Within HSE06, a S_N center (site 3 of 4) in Al3Ga3N4P2 (P3m1) (on 1 of 12 sublattice sites) is found to have an average DOS within approximately ±0.4 eV of the Fermi level of 0.110 states/eV per atom.